| formula | symmetry | case | theory | remark | result |
|---|---|---|---|---|---|
| Mg3RhIn3 | P63/mmc | - | WC | - | average DOS within approximately ±0.4 eV of the Fermi level 0.377 states/eV per atom |
| Ca2MgCu3Sn4 | C222 | Ni dopant on a Cu site (8-fold site), 1-in-9 replacement | rMS-RPBEl | - | average DOS within approximately ±0.4 eV of the Fermi level 0.370 states/eV per atom |
| W2VSnS8 | Cm | - | hybrid DFT (HSE06) | - | average DOS within approximately ±0.4 eV of the Fermi level 0.284 states/eV per atom |
| Ba2AlTe4 | P21/m | I dopant on a Te site (site 1 of 3), 1-in-16 replacement | optPBE-vdW | doubtful | average DOS within approximately ±0.4 eV of the Fermi level 0.125 states/eV per atom |
| NbRh | Pmma | - | DFT (r2SCAN) | - | average DOS within approximately ±0.4 eV of the Fermi level 0.934 states/eV per atom |
| Y3Cu3AlIn2 | Amm2 | - | hybrid DFT (HSE06) | - | average DOS within approximately ±0.4 eV of the Fermi level 0.381 states/eV per atom |
| LaNi2Al3 | P6/mmm | - | r2SCAN+SOC | - | average DOS within approximately ±0.4 eV of the Fermi level 0.623 states/eV per atom |
| HfCuGaAl | Pmmm | In dopant on a Ga site, 1-in-8 replacement | HISS | - | average DOS within approximately ±0.4 eV of the Fermi level 0.248 states/eV per atom |
| La2FeIr4Ge3 | P-4m2 | neutral Ge on the Ir site (site 2 of 3), 30-atom host supercell | DFT (r2SCAN) | not the ground state | average DOS within approximately ±0.4 eV of the Fermi level 0.609 states/eV per atom; spin polarisation in the vicinity of the Fermi level -19.47 %; net magnetic moment of the simulation cell (spin only) 8.446 μB; highest spin moment of any atom 3.024 μB |
| TiMoSe3Te | P3m1 | neutral Te on the Se site (site 3 of 3), 24-atom host supercell | r2SCAN+D3(BJ) | - | average DOS within approximately ±0.4 eV of the Fermi level 0.327 states/eV per atom |
| Zr3Mn2Au | P4/mmm | - | MS0 | - | average DOS within approximately ±0.4 eV of the Fermi level 0.581 states/eV per atom |
| Zr5C4N | C2/m | neutral C-site vacancy (site 1 of 2), 30-atom host supercell | hybrid DFT (HSE06) | - | average DOS within approximately ±0.4 eV of the Fermi level 0.193 states/eV per atom |
| Zr2Si | I4/mcm | Ru dopant on a Si site, 1-in-8 replacement | r2SCAN-L | - | average DOS within approximately ±0.4 eV of the Fermi level 0.768 states/eV per atom |
| YZr2Cu9 | R-3m | neutral Cu-site vacancy (site 2 of 3), 36-atom host supercell | HSE12s | - | average DOS within approximately ±0.4 eV of the Fermi level 0.587 states/eV per atom |
| β-Mn-type Mo3Co2N | - | neutral Mo-site vacancy, 24-atom host supercell | hybrid DFT (HSE06) | - | average DOS within approximately ±0.4 eV of the Fermi level 0.394 states/eV per atom; spin polarisation in the vicinity of the Fermi level -10.98 %; net magnetic moment of the simulation cell (spin only) 15.28 μB; highest spin moment of any atom 2.060 μB |
| Ba3Sr2In4 | P-3m1 | - | SG4 | - | average DOS within approximately ±0.4 eV of the Fermi level 0.769 states/eV per atom |
| MnCo2Al | P4/mmm | neutral Al-site vacancy, 32-atom host supercell | r2SCAN+rVV10 | - | average DOS within approximately ±0.4 eV of the Fermi level 0.561 states/eV per atom; spin polarisation in the vicinity of the Fermi level 2.60 %; net magnetic moment of the simulation cell (spin only) 43.49 μB; highest spin moment of any atom 3.212 μB |
| Mn2Ge | I4/mmm | - | hybrid DFT (HSE06) | - | average DOS within approximately ±0.4 eV of the Fermi level 0.317 states/eV per atom; spin polarisation in the vicinity of the Fermi level -6.13 %; highest spin moment of any atom 4.427 μB |
| La3W2N6 | I4/mmm | neutral B interstitial, 33-atom cell | HISS | - | average DOS within approximately ±0.4 eV of the Fermi level 0.168 states/eV per atom |
| beta′-Mg9Si5 | - | As dopant on a Si site (site 1 of 3), 1-in-10 replacement | DFT (LDA) | - | average DOS within approximately ±0.4 eV of the Fermi level 0.191 states/eV per atom |
| ZrTa2MoS8 | Pmm2 | - | DFT-PBEsol | - | average DOS within approximately ±0.4 eV of the Fermi level 0.506 states/eV per atom; highest spin moment of any atom 0.000 μB |
| Sc7P3 | P63mc | - | WC | - | average DOS within approximately ±0.4 eV of the Fermi level 1.020 states/eV per atom |
| Zr7P4 | P-1 | - | WC | - | average DOS within approximately ±0.4 eV of the Fermi level 0.697 states/eV per atom |
| Zr3Pd3Zn2Al | Amm2 | neutral Zr-site vacancy (site 2 of 2), 27-atom host supercell | hybrid DFT (HSE06) | - | average DOS within approximately ±0.4 eV of the Fermi level 0.557 states/eV per atom |